First-principles data

1. CsTlCr<sub>2</sub>Cl<sub>6</sub> (Cc, monoclinic): a study of an altermagnet's splitting in HSE06 (with r2SCAN+U+rVV10's k-mesh correction) (remark: from a coarse k-mesh) average altermagnetic splitting ⟨ΔE⟩ from HSE06 0.078 eV
2. CuCrO(PO<sub>4</sub>) (C2/c, monoclinic): a test of r2SCAN+U's magnetic order (no splitting calculated) average altermagnetic splitting ⟨ΔE⟩ from HSE06 0.000 eV
3. PdF2 (Pbcn): a study of an altermagnet's splitting in HSE06 (with r2SCAN's k-mesh correction) average altermagnetic splitting ⟨ΔE⟩ from HSE06 0.038 eV
4. Li<sub>4</sub>RhO<sub>4</sub> (P4<sub>2</sub>/mnm, tetragonal): a test of r2SCAN's magnetic order (no splitting calculated) average altermagnetic splitting ⟨ΔE⟩ from HSE06 0.000 eV